Simulation summary

Q: What does r²SCAN give for rhombohedral Ca₄AuAg₂ in No. 166?
A: The lattice constant a is 5.164 Å and the c lattice constant is 25.33 Å.